First-principles data

Formula & System & Method & Remark & Result \\
\hline
freestanding (001)-oriented monoclinic ZrO$_2$ (P21/c) thin film with a thickness of 2 cation layers & surface oxygen replaced by fluorine (2 F per O), 2 O exchanged per side per 27 Å² & HSE06 on r2SCAN+rVV10 geometries & not checked against measurements & specific surface energy (mean of both faces, relative to the crystal and free HF and H2O at 0 K) -1.00 J m-2; energy measured from bulk monoclinic (P21/c) and reservoirs of free HF and H$_2$O at 0 K -839.6 meV per cation; E(products) − E(reactants) per O replaced by 2 F when the clean slab reacts with HF and liberates H$_2$O -2.261 eV; unsigned vacuum potential jump ΔV$_{vac}$ between opposite faces 0.00 eV; ionisation potential shift relative to the clean slab (measured from the bulk valence band maximum, averaged over the two faces) 2.62 eV \\
free-standing (110) slab of nonpolar orthorhombic (Pbcn) HfO$_2$ with 2 cation layers & pristine surface, indexed using lattice parameters 4.9, 5.7 and 5.2 Å & one-shot HSE06 on r2SCAN+rVV10 orbitals and geometries & not checked against measurements & specific surface energy (mean of both faces) 1.39 J m-2; energy with respect to the bulk monoclinic (P21/c) phase 913.4 meV per cation; relative energy of the parent bulk polymorph, referenced to bulk monoclinic P21/c 65.4 meV per cation \\